First-principles data

* a-InGaZnO4 at a low density of 5.53 g/cm³, O atom (bonded to 2 In and 1 Ga; 3.95 Å from the defect) at an O vacancy (charge +2; the missing O was bonded to 3 In and 1 Zn; nearest metals In at 2.2 Å, In at 2.4 Å, In at 2.8 Å, In at 3.3 Å and Zn at 3.5 Å): r2SCAN (remark: not checked against measurements; a learned potential made the glass; includes a lasting rearrangement of the glass; without the cell's charged background, about 0.2 eV higher per unit of positive charge; with the core hole its sign may differ) initial-state contribution to the O 1s binding energy shift from the average over O atoms in the defect-free film 0.29 eV, O 1s binding energy shift without final-state effects, relative to the same atom in the absence of the defect 0.02 eV